Simulation summary

Within r²SCAN+U with the gap of HSE06, with independent particles, Li$_2$ZrMoO$_6$ (space group R3, No. 146) is found to have a 248 nm k value of the film of 1.54 and a film RI at 248 nm of 3.01.
La$_2$RuN$_3$ (space group Immm, No. 71) was studied in r²SCAN+rVV10, with independent particles, where its 248 nm k value of the film equals 1.25 and its film RI at 248 nm equals 2.62.